Simulation summary

gas-phase dissociative ionization e⁻ + Ni(EtCp)(OH) → Ni(OH)⁺ + EtCp + 2 e⁻
functional: ωB97M-V//ωB97X-D3(BJ)
remark: not checked against measurements
thermochemical threshold at 0 K: 11.75 eV

gas-phase ion-pair formation e⁻ + pyrrolidine → NC4H8⁺ (rearranged) + H⁻ + e⁻
functional: CCSD(T)//ωB97X-D3(BJ)
remark: not checked against measurements
thermochemical threshold at 0 K: 8.36 eV

gas-phase dissociative ionization e⁻ + BMe3(OH2) → BMe3 + H2O⁺ + 2 e⁻
functional: B2GP-PLYP-D3(BJ)//ωB97X-D3(BJ)
remark: not checked against measurements
thermochemical threshold at 0 K: 12.49 eV

gas-phase dissociative ionization e⁻ + Et2O → OEt + C2H5⁺ + 2 e⁻, parent molecule: diethyl ether
functional: PBE0-D3(BJ)//ωB97X-D3(BJ)
remark: a structure keeps a stray imaginary mode
thermochemical threshold at 0 K: 11.53 eV